First-principles data

intermetallic LaGa3 (C2/m)
functional: DFT-r2SCAN
ΔH_f: -0.68 eV/atom

In3Al2PAs4 (Imm2)
functional: r²SCAN+D3(BJ)
ΔH_f: -0.46 eV/atom

Mo3PtSe2S2Te4 (Cm)
functional: revTPSS
remark: doubtful: it includes the strain energy of another functional's geometry
ΔH_f: -0.42 eV/atom

Ir3SeSTe4 (Cm)
functional: MS1
remark: doubtful: it includes the strain energy of another functional's geometry
ΔH_f: -0.29 eV/atom